Nb substituted for one Si atom in the top plane of the Si-terminated MnP-type RhSi(011) surface, lattice parameters b < a < c; RPBE on rescaled rev-vdW-DF2 geometries (remark: the same calculation in rev-vdW-DF2 missed its lab check on pure metals; reference state: a whole plane shifted sideways, so it may depend on the slab's size); energy change on moving the impurity to this site from an equivalent site 4.2 Å below the surface: -0.17 eV
hexagonal CdSe (P6$_{3}$mc, #186), Cu replacing Cd at the I$_{2}$ fault, (0001) plane,, defect charge of -1; HSE06 on r2SCAN geometries (VASP) (remark: not checked against measurements; uncertain by about 0.01 eV from the potential step across the fault); dopant segregation energy at the site closest to the fault plane, taken from the side of the polar fault with the lower dopant energy, negative values meaning segregation is favored: 0.007 eV; dopant segregation energy at the most favorable site near the fault, taken from the side of the polar fault with the lower dopant energy, negative values meaning segregation is favored: 0.003 eV
cubic BP (F$\bar{4}$3m, #216), nitrogen on a phosphorus site at a coherent twin boundary (CTB) on (111), rotational twin, charge state 0; PBEsol on rescaled r2SCAN geometries (VASP) (remark: not checked against measurements); E$_{seg}$ at the site nearest the fault plane, negative for binding: 0.094 eV; ΔE$_{seg}$ (most favorable site near the fault, negative = segregation favored): 0.003 eV
one titanium atom incorporated on the cobalt sublattice of CoSi$_{2}$ at 1.9 Å below the Co/Si-terminated (110) face, optimized geometry has Ti off its nominal site; r2SCAN+rVV10 on rescaled rev-vdW-DF2 geometries (remark: the same calculation in rev-vdW-DF2 missed its lab check on pure metals; metastable, as the impurity lies lower away from the site; reference state: metastable, as the impurity lies lower away from the site); energy change on moving the impurity to this site from an equivalent site 3.8 Å below the surface: -0.80 eV
single Hf_Sc defect 2.6 Å beneath the Sc-terminated ScSi(010) surface, c shortest, b longest axis (c < a < b); rev-vdW-DF2 (remark: this method missed its lab check on pure metals; reference state: run without spin, though it may be magnetic); energy change on moving the impurity to this site from an equivalent site 4.8 Å below the surface: 0.02 eV
cubic ScAl$_{3}$ (Pm$\bar{3}$m, #221), ruthenium on a scandium site at a coherent twin boundary (CTB) on (111), twinned by reflection; PBEsol on rescaled r2SCAN geometries (VASP) (remark: not checked against measurements; the reference site may not be converged; a lower structure may be missing); E$_{seg}$ at the site nearest the fault plane, negative for binding: -0.049 eV; ΔE$_{seg}$ (most favorable site near the fault, negative = segregation favored): -0.262 eV
W in place of one Al atom 2.9 Å below the Al-terminated NiAl(100) surface; rev-vdW-DF2 (remark: this method missed its lab check on pure metals); energy change on moving the impurity to this site from an equivalent site 5.7 Å below the surface: -0.17 eV
cubic HfN (Fm$\bar{3}$m, #225), Fe_Hf at the (111) CTB with a cation twin plane; RPBE on r2SCAN geometries (remark: not checked against measurements; the reference site may not be converged); E$_{seg}$ at the site nearest the fault plane, negative for binding: 0.555 eV; ΔE$_{seg}$ (most favorable site near the fault, negative = segregation favored): 0.084 eV
hexagonal Ti (P6$_{3}$/mmc, #194), bismuth on the titanium sublattice at the γ$_{us}$ configuration for (10$\bar{1}$0) slip by 1/3[$\bar{1}$2$\bar{1}$0]; RPBE on r2SCAN geometries (remark: not checked against measurements); E$_{seg}$ at the site nearest the fault plane, negative for binding: -0.175 eV; ΔE$_{seg}$ (most favorable site near the fault, negative = segregation favored): -0.433 eV
cubic Nb (Im$\bar{3}$m, #229), platinum on a niobium site at a coherent twin boundary (CTB) on (112), after in-plane rigid-body translation from the ideal configuration; DFT (r2SCAN) (remark: not checked against measurements); E$_{seg}$ at the site nearest the fault plane, negative for binding: 0.061 eV
Al (Fm-3m), interstitial He at the coherent twin boundary on (111); PBEsol on rescaled r2SCAN geometries (VASP) (remark: not checked against measurements); E$_{seg}$ at the most favorable fault site, negative for attraction to the fault: -0.177 eV
cubic Si (Fd$\bar{3}$m, #227), Si-site O at the (111) ESF, defect charge of 0; r2SCAN (VASP) (remark: not checked against measurements); E$_{seg}$ at the site nearest the fault plane, negative for binding: -0.002 eV; ΔE$_{seg}$ (most favorable site near the fault, negative = segregation favored): -0.033 eV; change in fault energy per 1% of sites, estimated for a dilute random solid solution: -1.6 mJ/m²
cubic AlN (F$\bar{4}$3m, #216), Sb_N at the ISF on the (111) plane, defect charge of 0; r2SCAN (VASP) (remark: not checked against measurements); E$_{seg}$ at the site nearest the fault plane, negative for binding: 0.352 eV; ΔE$_{seg}$ (most favorable site near the fault, negative = segregation favored): -0.142 eV
substitutional Sb on the Ti site 1.0 Å below the Si-terminated C49-TiSi$_{2}$(021) surface, cell axes a < c < b, Sb moves off the lattice site on relaxation; BEEF-vdW on rescaled rev-vdW-DF2 geometries (remark: the same calculation in rev-vdW-DF2 missed its lab check on pure metals; the real surface would probably be partly covered by its own adatoms; metastable, as the impurity lies lower away from the site; reference state: metastable, as a structure with a displaced host atom lies over 1 eV lower); energy change on moving the impurity to this site from an equivalent site 4.5 Å below the surface: -3.41 eV
Cu_N in the outermost plane of the TiN(100) surface, optimized geometry has Cu off its nominal site; r2SCAN+rVV10 on rescaled rev-vdW-DF2 geometries (remark: the same calculation in rev-vdW-DF2 missed its lab check on pure metals; reference state: run without spin, though it may be magnetic); energy change on moving the impurity to this site from an equivalent site 4.3 Å below the surface: -2.67 eV
cubic ZnS (F$\bar{4}$3m, #216), Cd_Zn at the ISF on the (111) plane, defect charge of 0; DFT (r2SCAN) (remark: not checked against measurements); E$_{seg}$ at the site nearest the fault plane, negative for binding: -0.022 eV; change in fault energy per 1% of sites, estimated for a dilute random solid solution: -0.3 mJ/m²